crystal; symmetry; system; theory; remark; ε(0); expt.
tetragonal SrCaO2; P-4m2, No. 115; -; AM05; -; 7.3; -
orthorhombic BAl3P3As; Pmm2, No. 25; -; DFT-PBEsol; doubtful; 11.7; -
monoclinic Ga4Al2AsP5; Cm, No. 8; -; DFT-PBEsol; -; 12.0; -
orthorhombic Mg3CdO4; Pmmm, No. 47; +1.5% axial strain along [100] at fixed cross-section; r2SCAN+D3(BJ); -; 16.5; -
beta-gallium(III) selenide; -; ε_biax = +4.5% in the (010) plane; DFT-PBEsol; doubtful; 12.7; -
rhombohedral CsNa2BiBr6; R3, No. 146; ε_biax = +1.2% in the (0001) plane; DFT-PBEsol; -; 8.6; -
Zn2HfSiO6; R3; -; DFT-PBEsol; doubtful: two programs disagree under PBEsol; 28.2; -
orthorhombic AlNbO4 (aluminum niobate); Pnc2, No. 30; -; r2SCAN+D3(BJ)-ATM; -; 22.4; AlNbO4 (C2/m): static permittivity = 12 (ceramic, microwave frequency)
alpha-rhombohedral boron; -; ε_biax = +2.4% in the (0001) plane; DFT-PBEsol; -; 9.6; unstrained B (phase not stated): static permittivity = 13 (at 0.5 MHz)
hexagonal Na3Ca3P2Sb; P-62m, No. 189; -; DFT-PBEsol; doubtful; 26.4; -
monoclinic YAgSe2; C2/m, No. 12; (010) in-plane biaxial strain of +1%, no out-of-plane cell relaxation; DFT-PBEsol; -; 15.5; -
triclinic BaBO3; P1, No. 1; -; DFT (r2SCAN); -; 8.2; -
BaSrCu2S2F2; P4mm; +1.2% shear strain between [110] and [001]; r2SCAN+D4; -; 12.5; -
BeCd2Zn2Te5; Imm2; -; DFT-PBEsol; doubtful; 11.3; -
monoclinic AlGa3O4; C2, No. 5; -; r2SCAN+D4; -; 15.0; -
Ag2ScBO4; I-4; +2.4% shear strain between [100] and [001]; DFT (r2SCAN); -; 10.5; -